First-principles data

Compound & Space group & Case & Method & Remark & Total-energy difference E − E_Cmcm [meV per atom] \\
\hline
CaSi (calcium monosilicide) & F$\bar{4}$3m, #216 & - & revPBE & doubtful: it includes the strain energy of another functional's geometry & 1287 \\
NaCl-type tin(II) telluride & - & - & rev-vdW-DF2 & - & -35.89 \\
GeS & P63mc & - & LDA (VWN) & doubtful: it includes the strain energy of another functional's geometry & 179.6 \\
cubic calcium titanate & Pm$\bar{3}$m, #221 & initialized in Pm-3m symmetry & r2SCAN & - & 51.39 \\
InI & Fm-3m & - & PBE & - & 3.83 \\